Calculated properties

pristine TiN(100), inhibitor layer of butylamine (bound by BuNH2 → C4H10N* + ½ H2), 1.78 nm² cell, 0.6 molecules per nm² | r²SCAN+rVV10 | mean length of the N-Ti bonds to the surface: 1.94 Å | mean Bader charge of a molecule's largest adsorbed fragment: -0.56 e | change in the cell's dipole moment from the uninhibited surface (positive if its positive end points outward): 0.02 e Å